DFT results

crystal	symmetry	case	functional	remark	result
gas-phase dissociative ionization e⁻ + Co(acac)(C4H6) → Co(C4H6)⁺ + acac + 2 e⁻	-	acac: acetylacetonato, ligand: butadiene	B2GP-PLYP-D3(BJ)//ωB97X-D3(BJ)	not checked against measurements	thermodynamic threshold energy at 0 K 10.21 eV
TS for cleavage of the Ti-O bond of the TiO2 cluster model Ti(OH)3-OTi(OH)3 by acid hydrolysis with aqueous H3O⁺	-	1 further explicit water, etchant at 1 mol/L, hydrolysis; at this point: Ti-O breaks	B3LYP-D4/C-PCM	-	r(Ti–O_leaving) 2.884 Å; magnitude of the imaginary wavenumber 89 cm^-1
h-boron nitride	-	Mg at the B position neighboring the N vacancy (Mg_B–V_N), at the measured lattice, charge -1, spin 1/2, about Cs symmetry, nucleus: N with 3 B at 1.43 to 1.46 Å, 1.46 Å from the atom with the most spin, mean of 2 alike	PBEsol on HSE06 geometries	-	¹⁴N isotropic hyperfine coupling constant -2.25 MHz; dipolar hyperfine coupling T of ¹⁴N (A∥ = A_iso + 2T) 0.47 MHz; ¹⁴N quadrupole coupling constant e²qQ/h -0.52 MHz; net spin within the atom's Voronoi cell 0.012 electrons
Cr_i in amorphous Si3N4	-	charge +2, Fermi level at mid-gap, mean over cells' lowest sites	DD-PBE0 on r2SCAN geometries	not checked against measurements; a learned potential made the glass; the guest binds to a flaw of the glass in some cells; the glass settled further in some cells	E_sol (ref. free Cr atom) -2.59 eV
amorphous GeO2	-	reaction Ge-O + HBr → Ge-Br + H-O of one molecule with one Ge-O bond, at one 1.75 Å bond picked for a low transition state, with the attacked Ge bonded to 4 O, and the leaving O to 2 Ge at an angle of 127° to the bond, at the transition state	r2SCAN+rVV10	a learned potential made the glass; the highest of 2 saddles	QTAIM charge of the attacked Ge center 2.48 e; Bader charge q(O) of the leaving atom -1.25 e; Bader charge on the Br atom of the molecule -0.55 e; net Bader charge on the transferring H 0.54 e
H-terminated Ge(111) (one H per surface Ge atom)	-	etch step Cl2(g) → Cl (on a further Ge) + Cl (on the site's neighbour Ge), with the surface's Ge-Ge and Ge-Ge parted, and Ge-H formed (the first reaction of Cl2 near the Ge-Ge back bond of (*Ge)3GeH), 1.25 nm² cell	transition-state theory on rev-vdW-DF2//r2SCAN+rVV10	r2SCAN+rVV10 missed its lab check on barriers; a lower path may exist; another bond may react more easily	log₁₀ of the barrier-crossing rate (s⁻¹ per free site) from the gas phase at 25 °C and 1 Torr 3.1; log₁₀ of the barrier-crossing rate (s⁻¹ per free site) from the gas phase at 250 °C and 1 Torr 2.8; log₁₀ of the barrier-crossing rate (s⁻¹ per free site) from the gas phase at 600 °C and 1 Torr 2.9; log10 of the rate constant in s⁻¹ for reaction from the adsorbed state at 25 °C 8.1; log10 of the rate constant in s⁻¹ for reaction from the adsorbed state at 250 °C 9.9; log10 of the rate constant in s⁻¹ for reaction from the adsorbed state at 600 °C 10.9
rock salt Al0.75Sc0.25N with Si on 8.33% of the cation sites and C on 8.33% of the anion sites	-	stress-free, one quasi-random Al32Sc12Si4C4N44 cell	PBEsol	the same calculation in HSE06 missed its lab check	theoretical VBM–CBM gap (counting any defect levels) 1.42 eV
carborundum	#216	He interstitial at the C-core Lomer dislocation, Burgers vector 1/2⟨110⟩, line along ⟨110⟩, glide plane (001), core structure: 5/7 ring, one defect per 12.3 Å of line	HSE06 on r2SCAN geometries	the same calculation in r2SCAN missed its lab check in Si; the crystal between the cell's cores is strongly sheared	defect–dislocation binding energy for q = 0, positive for attraction 1.43 eV
zinc-blende CdTe	F-43m	W on Cd's site	DD-RSH-CAM	spin-orbit coupling matters here, and is left out; less sure for a partly filled d or f shell	transition level ε(2+/+) measured from the VBM 0.80 eV; transition level ε(2+/+) measured down from the CBM 1.17 eV
LaAlO3 glass	-	reaction Al-O + H2S → Al-SH + H-O of one molecule with one Al-O bond, at one 1.73 Å bond picked for a low transition state, with the attacked Al bonded to 4 O, and the leaving O to 2 Al and 1 La at angles of 114° and 138° to the bond, with the molecule beside it, before it reacts	r2SCAN+rVV10	a learned potential made the glass; other bonds change too	QTAIM charge of the attacked Al center 2.49 e; Bader charge q(O) of the leaving atom -1.63 e; Bader charge on the S atom of the molecule -0.05 e; net Bader charge on the transferring H 0.04 e
Si(100)-(2×1) with every dimer capped by one OH and one H, the OH groups aligned on one side of the row	-	C atom (in a molecule with no bond to the surface; bonded to 3 H and C) of intact adsorbed BuNH2, coverage 0.85 per nm²	PBEsol ΔSCF on r2SCAN+rVV10 geometries	not checked against measurements; the surface is metastable, as it has a lower form	core-level C 1s binding-energy shift (relative to C bonded to 3 H and C in gaseous BuNH2) -1.12 eV
amorphous InGaZnO4 surface carrying 6.9 × 10¹⁴ OH/cm²	-	band of the symmetric Zr-O stretch of OH bonded to In and Zr (one mode per cell) at the reacting site after the step O-ZrCl3* + H2O → O-ZrCl2(OH)* + HCl (earlier: ZrCl4 binds at O-H and loses Cl as HCl), 1.2 nm² cell	PBEsol	such values missed their lab check in r2SCAN+rVV10; one small patch, and a learned potential made the glass; other bonds also changed, which the equation doesn't show; the product may have lower forms; less sure, as it couples to atoms that were held	ω_harm 560 cm^-1
dehydrated a-SiO2 (strained, exposed Si sites, 1.4 free OH nm⁻²)	-	N atom (bonded to H, C and Si, and to Si of the surface) of intact adsorbed SiH2(NHtBu)2, coverage 0.69 per nm²	PBEsol ΔSCF on r2SCAN+rVV10 geometries	its lab check passed, but had no case like this; one small patch, and a learned potential made the glass; the surface is metastable, as it has a lower form	N 1s BE (vs. E_vac of the adsorbate-free surface, one-point calibration to experiment) 405.98 eV
Ga2O3 glass	-	reaction Ga-O + NH3 → Ga-NH2 + H-O of one molecule with one Ga-O bond, at one 2.01 Å bond picked as typical, with the attacked Ga bonded to 6 O, and the leaving O to 3 Ga at angles of 112° and 136° to the bond, with the molecule beside it, before it reacts	r2SCAN+rVV10	a learned potential made the glass; other bonds change too	r(Ga_attacked–O_leaving) 2.07 Å; Ga(attacked)–N(molecule) distance 1.96 Å; d(N_molecule–H_transferred) 1.02 Å; distance of the transferred hydrogen atom from the leaving oxygen atom 2.47 Å
Au	Fm-3m	free-standing 0.71 nm thick (111) film, 3 atomic layers, with 6.8 N atoms/nm² adsorbed in an ordered layer on the top face, 300 K, current along [10-1]	PBEsol + non-self-consistent spin-orbit coupling on rescaled r2SCAN geometries	not checked against measurements	ballistic electrical conductance per unit width with a rigid -0.2 eV shift of the Fermi level 4.70 G₀/nm; ballistic electrical conductance per unit width with a rigid -0.1 eV shift of the Fermi level 4.96 G₀/nm; ballistic electrical conductance per unit width with a rigid +0.1 eV shift of the Fermi level 4.50 G₀/nm; ballistic electrical conductance per unit width with a rigid +0.2 eV shift of the Fermi level 4.05 G₀/nm
amorphous SiOCN with 11 at.% H (Si40O40N18C10H14 model)	-	reaction Si-O + CH3OH → Si-OCH3 + H-O of one molecule with one Si-O bond, mean over 3 typical bonds	rev-vdW-DF2 on r2SCAN+rVV10 geometries	the same calculation in r2SCAN+rVV10 missed its lab check on reaction energies; the glass is a bond-switching model; at some sites the attacked bond doesn't fully break	reaction energy ΔE referenced to the isolated molecule and the bare glass, negative if favorable 1.51 eV